Simulation summary

Crystal  Symmetry  Theory  Interband ε2 at 0.5 eV  Interband ε2 at 0.75 eV  Interband ε2 at 1 eV  Interband ε2 at 1.25 eV  Interband ε2 at 1.5 eV  Interband ε2 at 2 eV
ScFeRu2C  P4/mmm  r²SCAN  39  36  26  25  22  22